DFT results

HISS run on Cd₅SnS₄Te₂ (space group P3m1), on the lattice of Cd5ZnS4Te2 finished: computed smallest valence-to-conduction band gap at the same k-point = 1.303 eV